Simulation summary

SnS-structured monolayer SnTe (in a form with no polar shift, on the polar form's lattice) was studied in DFT-PBEsol (remark: not checked against measurements; it has no polar well), where its total energy with respect to the polar structure equals 0.00 meV per 4-atom cell.
Within PBEsol + non-self-consistent spin-orbit coupling on rescaled r2SCAN geometries, a self-supporting film (orientation (110), thickness 1.09 nm) of iridium in #225 (8 layers of atoms, upper face decorated with ordered nitrogen adatoms (9.5 nm⁻²), J ∥ [1-10], T = 300 K) (remark: not checked against measurements) is found to have a ballistic-limit G/W (chemical potential shift Δμ = -0.2 eV) of 19.3 G₀/nm, a ballistic-limit G/W (chemical potential shift Δμ = -0.1 eV) of 18.7 G₀/nm, a ballistic-limit G/W (chemical potential shift Δμ = +0.1 eV) of 17.4 G₀/nm and a ballistic-limit G/W (chemical potential shift Δμ = +0.2 eV) of 18.1 G₀/nm.